First-principles data

crystal & space group & method & spin Hall conductivity (HSE06) [ħ/e S/cm] & SHC for spin along the spin-current direction (HSE06) [ħ/e S/cm] \\
\hline
Hf2Ta2C2AsP & No. 160 & HSE06, intrinsic part, bands filled at 300 K & -109 & 111 \\
Pa3SnN4 & No. 123 & HSE06, intrinsic part, bands filled at 300 K & -48 & 22 \\
Ag2Sn2Te3 & No. 14 & HSE06, intrinsic part, bands filled at 300 K & 7 & 9 \\
Bi3SbAs2 & No. 36 & HSE06, intrinsic part, bands filled at 300 K & 22 & 29 \\